DFT results

At the PBEsol level, the (100) surface of Ba1 Ga2 Mg1 Zn1 [I-4m2, #119] (6.8 Å thick film) shows a WF of 3.2 eV. According to r²SCAN, the (010) surface of Ag1 Cu6 [Immm, #71] (3.5 Å thick film) has a WF of 4.6 eV. According to PBEsol, the (100) surface of Ga1 Sr1 Zn1 [Imm2, #44] (9.2 Å thick film) has a WF of 3.4 eV. At the PBEsol level, the (110) surface of In5 La4 Y1 [P4/mmm, #123] (8.1 Å thick film) (remark: doubtful: the cell's symmetry or starting geometry may have kept it from a lower structure) shows a WF of 3.4 eV. According to PBEsol, a (110) thin film of Ni1 Sc1 (around 9 angstroms thick, outermost nickel swapped out for platinum) has a WF of 3.7 eV. At the r²SCAN+SOC level, the (101) surface of Cu2 Hf3 Rh1 [P4/mmm, #123] (9.2 Å thick film) shows a WF of 3.9 eV. At the PBEsol level, the (10-10) surface of Al1 Cu2 Ir1 Sc4 [R-3m, #166] (5.3 Å thick film) shows a WF of 3.5 eV. At the r²SCAN+SOC level, the (0001) surface of N3 Rh1 Sr3 [P6_3/m, #176] (10.5 Å thick film) shows a WF of 2.8 eV. At the BEEF-vdW level, the (100) surface of O4 Pt1 Sn1 [Cmmm, #65] (13.1 Å thick film) shows a WF of 7.3 eV. According to r²SCAN+SOC, an ultrathin sheet of Hf1 S2 Te2 Zr1 [C2/m, #12] (1L nanosheet) has a WF of 5.0 eV. According to r²SCAN, the (111) surface of Bi1 Cs2 F6 [Fm-3m, #225] (21.5 Å thick film) has a WF of 5.6 eV. At the HISS level, a (110) thin film of Au2 Bi1 Sr2 (roughly 14 angstroms thick, using the ordered phase's crystallographic axes) (remark: doubtful) shows a WF of 2.5 eV. At the r²SCAN+rVV10 level, the (10-10) surface of La3Rh2AgIn3 [P-62m] (6.5 Å film) shows a WF of 2.8 eV. At the LDA level, the (100) surface of BaNiSnGe2 [I4mm] (9.1 Å film) shows a WF of 3.7 eV. At the r²SCAN level, the (11-20) surface of Co1 Ni4 Pt2 [R3m, #160] (3.9 Å thick film) shows a WF of 4.7 eV. At the BEEF-vdW level, the (11-20) surface of SrCa2Mg2Ga2 [R-3m] (4.8 Å film) shows a WF of 3.1 eV. At the r²SCAN level, the (101) surface of Mo1 Nb4 W5 [P4/mmm, #123] (12.5 Å thick film) shows a WF of 3.6 eV. At the HSE12s level, the (010) surface of Al1 Zn1 Zr2 [Amm2, #38] (10.1 Å thick film) shows a WF of 3.3 eV. At the r²SCAN level, the (110) surface of Al4 Ni3 Rh1 [P4/mmm, #123] (4.1 Å thick film) shows a WF of 4.8 eV. At the HSE03 level, the (001) surface of Pt2 W1 [Cmcm, #63] (4.5 Å thick film) shows a WF of 5.2 eV. According to HSE06, the (10-10) surface of diiron silicide [P-62m, #189] (11.1 Å thick film) has a WF of 4.7 eV. At the LDA level, a (110) thin film of In1 Pt2 Sc1 (around 9 angstroms thick, outermost indium swapped out for aluminum) shows a WF of 4.4 eV. At the PBEsol level, the (10-10) surface of Sc2 Si1 Te1 [R-3m, #166] (5.7 Å thick film) shows a WF of 3.4 eV. At the r²SCAN level, the (11-20) surface of Ag1 Pd1 [P-6m2, #187] (5.6 Å thick film) shows a WF of 4.6 eV.